At the DD-PBE0 on HSE06 geometries level, a defect pair of Al on the Hf site and Ti on the Hf site (Al_Hf–Ti_Hf) in ordered Hf0.5Zr0.5O2 (space group No. 7) (polar orthorhombic phase, Hf and Zr in alternate (001) planes, charge -2, spin 1/2, about C1 symmetry, nucleus: Hf with 7 O at 2.01 to 2.32 Å, 3.77 Å from the atom with the most spin) (remark: hardly checked against measurements for such a metal; the isotropic part lacks core polarization) shows a Hf-177 isotropic HFCC of 1.76 MHz and a ¹⁷⁷Hf anisotropic hyperfine parameter b (A∥ = a + 2b) of 0.22 MHz. At the HSE level, a Hf atom (bonded to 5 O at 1.97 to 2.16 Å; 2.1 Å from the defect's centre; 3.2 Å into the amorphous HfO2 from the SiO2/HfO2 interface nearest the channel's upper face) at an O vacancy (charge 0; 2.9 Å into the amorphous HfO2 from the SiO2/HfO2 interface nearest the channel's upper face) in a stack of HfO2/SiO2/(110) Si heterostructure (remark: one small model of the interface) shows a hafnium partial atomic charge (IAO scheme, ground state) of 1.30 e.